Simulation summary

- hafnium (space group P63/mmc, no. 194), As on Hf's site at the I2 stacking fault on (0001): r²SCAN (remark: not checked against measurements) segregation energy at the site closest to the fault plane (negative = bound) -0.465 eV
- Pt (space group Fm-3m), V on Pt's site at the coherent twin boundary on (111): r²SCAN (remark: not checked against measurements; the reference site may not be converged) segregation energy at the site closest to the fault plane (negative = bound) -0.015 eV, E_seg at the most stable site near the fault, negative for binding -0.030 eV